| crystal | symmetry | case | theory | result |
|---|---|---|---|---|
| RbKNb$_{2}$O$_{6}$(210) surface | P4mm, #99 | - | r2SCAN meta-GGA | surface energy per unit area 0.75 J/m2 |
| anti-K2NiF4-type Ca$_{4}$P$_{2}$O | - | - | r2SCAN+rVV10 | density ρ 2.64 g/cc; energy above the convex hull of competing phases -42 meV atom⁻¹; energy of cohesion 4.62 eV per atom |
| Tl$_{2}$In$_{2}$SiS$_{6}$ | I4/mcm, #140 | - | r2SCAN+rVV10 | magnetization M 0.00 μ_B/atom |
| Al18AsN17 | I-42d | - | r2SCAN meta-GGA | density ρ 3.37 g/cc; energy above the convex hull of competing phases 116 meV atom⁻¹; energy of cohesion 5.60 eV per atom |
| Rb$_{2}$La$_{2}$S$_{3}$ | R$\bar{3}$m, #166 | - | r2SCAN+rVV10 | magnetization M 0.00 μ_B/atom |
| Pt4AlGe2Si | P21 | (100) surface | r2SCAN meta-GGA | surface energy per unit area 1.02 J/m2 |
| Zr$_{2}$Fe$_{3}$Co | R$\bar{3}$m, #166 | - | r2SCAN meta-GGA | magnetization M 1.17 μ_B/atom |
| Sc$_{4}$RhSn$_{4}$(10$\bar{1}$) surface | C2/m, #12 | - | r2SCAN meta-GGA | surface energy per unit area 0.97 J/m2 |
| Ti$_{6}$N$_{5}$ | P6$_{3}$/mcm, #193 | - | r2SCAN meta-GGA | ΔH$_{f}$ -1.68 eV per atom |
| Sr$_{2}$Y$_{3}$O$_{3}$N$_{2}$ | I4/mmm, #139 | - | r2SCAN+rVV10 | magnetization M 0.00 μ_B/atom |
| CaTc2O8 | P-3m1 | - | r2SCAN meta-GGA | mean atomic volume 18.2 Å3/atom |
| Rb2Na3Lu5O10 | R-3m | - | r2SCAN meta-GGA | modulus of elasticity in shear 53 GPa; tensile modulus 134 GPa |